DFT results

crystal; space group; system; theory; remark; log₁₀ D (D in m²/s) at 100 °C; log₁₀ D (D in m²/s) at 400 °C; log₁₀ D (D in m²/s) at 800 °C; apparent activation energy of the diffusion coefficient at 400 °C [eV]; log₁₀ of the diffusivity prefactor in m²/s at 400 °C
rhenium; P6₃/mmc, #194; migration of the O interstitial, in the fastest direction, along [001]; PBEsol + harmonic transition-state theory on rescaled r2SCAN geometries and vibrations; "the same calculation in r2SCAN missed its lab check on diffusivities; reaching this path from the most stable site may cost more"; -20.9; -14.5; -11.4; 1.08; -6.4